Computed values

PBEsol run on EuFe2P2 (I4/mmm), neutral Fe-on-Eu antisite, 25-atom cell, from the pure elements finished: defect formation energy = 4.30 eV